First-principles data

r²SCAN gives BiYO4 [C2/c] an elastic constant (C11) of 262 GPa, an elastic constant (C12) of 66.9 GPa, an elastic constant (C13) of 146 GPa, an elastic constant (C22) of 217 GPa, an elastic constant (C23) of 83.3 GPa and an elastic constant (C33) of 210 GPa. r²SCAN predicts that InPt2Si2 [C2/m] has an elastic constant (C11) of 196 GPa, an elastic constant (C12) of 103 GPa, an elastic constant (C13) of 110 GPa, an elastic constant (C22) of 307 GPa, an elastic constant (C23) of 92.3 GPa and an elastic constant (C33) of 243 GPa. r²SCAN predicts that SmNi9In2 [P4/mbm] has an elastic constant (C11) of 259 GPa, an elastic constant (C12) of 107 GPa, an elastic constant (C13) of 108 GPa, an elastic constant (C33) of 228 GPa, an elastic constant (C44) of 59.5 GPa and an elastic constant (C66) of 86.5 GPa. r²SCAN predicts that Mo2Ti2C3 [C2/m] has an elastic constant (C11) of 416 GPa, an elastic constant (C12) of 138 GPa, an elastic constant (C13) of 157 GPa, an elastic constant (C22) of 448 GPa, an elastic constant (C23) of 104 GPa and an elastic constant (C33) of 521 GPa. r²SCAN gives PdMg3Ba [Pm-3m] an elastic constant (C11) of 80.4 GPa, an elastic constant (C12) of 18.0 GPa and an elastic constant (C44) of 14.5 GPa. r²SCAN gives Ca3TeO4Br2 [Amm2] an elastic constant (C44) of 2.6 GPa, an elastic constant (C55) of 1.9 GPa and an elastic constant (C66) of 36.9 GPa. r²SCAN predicts that Zn5MgSc6 [Immm] has an elastic constant (C11) of 157 GPa, an elastic constant (C12) of 55.9 GPa, an elastic constant (C13) of 13.9 GPa, an elastic constant (C22) of 106 GPa, an elastic constant (C23) of 61.3 GPa and an elastic constant (C33) of 154 GPa. r²SCAN gives AlGa2Sc [P4/mmm] an elastic constant (C11) of 166 GPa, an elastic constant (C12) of 39.7 GPa, an elastic constant (C13) of 46.5 GPa, an elastic constant (C33) of 189 GPa, an elastic constant (C44) of 50.8 GPa and an elastic constant (C66) of 59.7 GPa.